First-principles data

Crystal; Symmetry; System; Theory; Remark; Result
AlNiTi2 (100); I4/mmm, tetragonal; 8.2 Å thick; r2SCAN; -; "mean distance to the nearest neighbour 2.515 Å; distance between the film's outermost nuclei 6.148 Å; shortest distance between two atoms 2.388 Å"
CuFe3Sc2 (10-10); P63/mmc, hexagonal; 8.3 Å thick; r2SCAN; -; "mean distance to the nearest neighbour 2.542 Å; distance between the film's outermost nuclei 7.122 Å; shortest distance between two atoms 2.344 Å"
HfSb2Sr (11-20); R-3m, rhombohedral; 4.2 Å thick; r2SCAN; -; "mean distance to the nearest neighbour 2.925 Å; distance between the film's outermost nuclei 2.575 Å; shortest distance between two atoms 2.797 Å"
CoNiRu2 (11-20); R-3m, rhombohedral; 5.2 Å thick; PBEsol; -; "mean distance to the nearest neighbour 2.438 Å; distance between the film's outermost nuclei 3.619 Å; shortest distance between two atoms 2.426 Å"
AuGe2In3Sr3 (10-10); P-62m, hexagonal; 13.0 Å thick; r2SCAN; -; "mean distance to the nearest neighbour 2.967 Å; distance between the film's outermost nuclei 12.03 Å; shortest distance between two atoms 2.784 Å"
CoRh8 (001); I4/mmm, tetragonal; 7.5 Å thick; PBEsol; not the ground state; "mean distance to the nearest neighbour 2.565 Å; distance between the film's outermost nuclei 5.558 Å; shortest distance between two atoms 2.521 Å"
AlCuPd2 (100); I4/mmm, tetragonal; 12.0 Å thick; r2SCAN; -; "mean distance to the nearest neighbour 2.588 Å; distance between the film's outermost nuclei 10.08 Å; shortest distance between two atoms 2.561 Å"
Li2BaSiTe4; I-42m; (100) surface, 3.7 Å film; HSE06; -; "mean distance to the nearest neighbour 2.697 Å; distance between the film's outermost nuclei 2.741 Å; shortest distance between two atoms 2.538 Å"
Cu4Mg5Pd (110); P4/mmm, tetragonal; 8.8 Å thick; r2SCAN; -; "mean distance to the nearest neighbour 2.624 Å; distance between the film's outermost nuclei 7.374 Å; shortest distance between two atoms 2.570 Å"
C4Ti2VW (11-20); R3m, rhombohedral; 6.0 Å thick; r2SCAN; -; "mean distance to the nearest neighbour 1.997 Å; distance between the film's outermost nuclei 4.640 Å; shortest distance between two atoms 1.892 Å"
GaPdSc (11-20); P-6m2, hexagonal; 13.1 Å thick; r2SCAN; -; "mean distance to the nearest neighbour 2.626 Å; distance between the film's outermost nuclei 11.31 Å; shortest distance between two atoms 2.484 Å"
IrScY (001); Pnma, orthorhombic; 8.6 Å thick; r2SCAN; -; "mean distance to the nearest neighbour 2.675 Å; distance between the film's outermost nuclei 7.297 Å; shortest distance between two atoms 2.618 Å"
Fe5Ge (11-20); P-3m1, trigonal; 6.0 Å thick; PBEsol; -; "mean distance to the nearest neighbour 2.398 Å; distance between the film's outermost nuclei 4.366 Å; shortest distance between two atoms 2.380 Å"
Br6NaRb2Rh (11-20); P-3m1, trigonal; 11.0 Å thick; HSE06; -; "mean distance to the nearest neighbour 2.721 Å; distance between the film's outermost nuclei 10.89 Å; shortest distance between two atoms 2.484 Å"
CrMo4W4 (100); Fmmm, orthorhombic; 8.8 Å thick; r2SCAN; -; "mean distance to the nearest neighbour 2.624 Å; distance between the film's outermost nuclei 6.567 Å; shortest distance between two atoms 2.548 Å"
Cd2P3I; C2/c; (010) surface, 9.3 Å film; HSE06; -; "mean distance to the nearest neighbour 2.428 Å; distance between the film's outermost nuclei 8.704 Å; shortest distance between two atoms 2.163 Å"
Al4Ni5Sc (110); P4/mmm, tetragonal; 4.1 Å thick; r2SCAN; -; "mean distance to the nearest neighbour 2.442 Å; distance between the film's outermost nuclei 2.379 Å; shortest distance between two atoms 2.369 Å"
TaW3; -; (010) film, about 9 Å thick ({110} on the underlying cubic axes), with Ti for the outermost Ta; PBEsol; -; "mean distance to the nearest neighbour 2.675 Å; height between the outermost atoms 6.701 Å; distance from a replaced site to the nearest atom of the rest of the film 2.696 Å"
dizirconium carbide (Zr2C); R-3m, rhombohedral; (10-11)-oriented surface, 11.3 Å thick; r2SCAN; -; "mean distance to the nearest neighbour 2.266 Å; distance between the film's outermost nuclei 9.746 Å; shortest distance between two atoms 2.208 Å"
InSTe (110); P21/c, monoclinic; 8.4 Å thick; r2SCAN; -; "mean distance to the nearest neighbour 2.610 Å; distance between the film's outermost nuclei 6.739 Å; shortest distance between two atoms 2.496 Å"
BiBr6CdCs (11-20); P312, trigonal; 3.6 Å thick; HSE06; -; "mean distance to the nearest neighbour 2.757 Å; distance between the film's outermost nuclei 3.641 Å; shortest distance between two atoms 2.526 Å"
In4PdSr (100); P21/m, monoclinic; 8.8 Å thick; r2SCAN; -; "mean distance to the nearest neighbour 2.860 Å; distance between the film's outermost nuclei 7.641 Å; shortest distance between two atoms 2.680 Å"
RbLiSnF6; P312; (11-20) surface, 10.8 Å film; r2SCAN; -; "mean distance to the nearest neighbour 1.993 Å; distance between the film's outermost nuclei 10.40 Å; shortest distance between two atoms 1.676 Å"
AgGdMg (10-10); P-62m, hexagonal; 6.6 Å thick; PBEsol; "not the ground state; doubtful: the cell's symmetry or starting geometry may have kept it from a lower structure"; "mean distance to the nearest neighbour 2.899 Å; distance between the film's outermost nuclei 5.635 Å; shortest distance between two atoms 2.785 Å"
N2ScTi2 (010); Immm, orthorhombic; 10.3 Å thick; r2SCAN; -; "mean distance to the nearest neighbour 2.072 Å; distance between the film's outermost nuclei 8.406 Å; shortest distance between two atoms 1.988 Å"
Ba2Se3 (010); Cmc21, orthorhombic; 17.6 Å thick; PBEsol; -; "mean distance to the nearest neighbour 2.883 Å; distance between the film's outermost nuclei 17.29 Å; shortest distance between two atoms 2.456 Å"
Co4Ga3Hf2 (010); C2/m, monoclinic; 8.6 Å thick; PBEsol; -; "mean distance to the nearest neighbour 2.438 Å; distance between the film's outermost nuclei 6.981 Å; shortest distance between two atoms 2.398 Å"
scheelite-type potassium pertechnetate (001); I41/a, tetragonal; 9.4 Å thick; r2SCAN; -; "mean distance to the nearest neighbour 1.888 Å; distance between the film's outermost nuclei 8.170 Å; shortest distance between two atoms 1.704 Å"
cubic Pt3Zr (111); -; 4.6 Å thick; r2SCAN; -; "mean distance to the nearest neighbour 2.699 Å; distance between the film's outermost nuclei 2.347 Å; shortest distance between two atoms 2.699 Å"
AlInN2 (010); Pna21, orthorhombic; 10.0 Å thick; HSE06; -; "mean distance to the nearest neighbour 1.915 Å; distance between the film's outermost nuclei 8.568 Å; shortest distance between two atoms 1.789 Å"
Co4Ir3 (11-20); R-3m, rhombohedral; 3.9 Å thick; r2SCAN; -; "mean distance to the nearest neighbour 2.378 Å; distance between the film's outermost nuclei 2.507 Å; shortest distance between two atoms 2.246 Å"
MgPbSe3Sn (11-20); P3m1, trigonal; 10.3 Å thick; HSE06; -; "mean distance to the nearest neighbour 2.689 Å; distance between the film's outermost nuclei 8.886 Å; shortest distance between two atoms 2.524 Å"